Computed values

When SnGa8In3 [No. 160] is calculated with DFT-r2SCAN, the unscreened Drude plasma frequency ħω_p is 8.71 eV, the unscreened plasma energy (minimum over polarisation directions) is 7.60 eV, the ħω of the lowest plasmon is 12.66 eV, the localised surface plasmon Q factor (−ε_1/ε_2) for 633 nm light is 3.1, the absorptance averaged over the solar spectrum in the opaque limit is 8 % and the visible light transmittance of a 10 nm film is 10 %.
When GaPd7Ge2 [No. 139] is calculated with DFT-r2SCAN, the unscreened Drude plasma frequency ħω_p is 4.52 eV, the unscreened plasma energy (minimum over polarisation directions) is 4.25 eV, the localised surface plasmon Q factor (−ε_1/ε_2) for 633 nm light is 0.45, the absorptance averaged over the solar spectrum in the opaque limit is 37 %, the visible light transmittance of a 10 nm film is 26 % and the hyperbolic spectral bandwidth Δ(ħω) is 0.00 eV.
We ran DFT-r2SCAN on FeMnSi2 [No. 123] and found that its unscreened Drude plasma frequency ħω_p is 5.33 eV, its unscreened plasma energy (minimum over polarisation directions) is 5.14 eV, its absorptance averaged over the solar spectrum in the opaque limit is 50 %, its visible light transmittance of a 10 nm film is 29 %, its hyperbolic spectral bandwidth Δ(ħω) is 0.00 eV and its interband ε_2 averaged over 800–2500 nm is 9.9.
When Sn3RhMg [No. 12] is calculated with DFT-r2SCAN, the unscreened Drude plasma frequency ħω_p is 3.56 eV, the unscreened plasma energy (minimum over polarisation directions) is 3.18 eV, the ħω of the lowest plasmon is 13.67 eV, the localised surface plasmon Q factor (−ε_1/ε_2) for 633 nm light is 0.03, the absorptance averaged over the solar spectrum in the opaque limit is 38 % and the visible light transmittance of a 10 nm film is 18 %.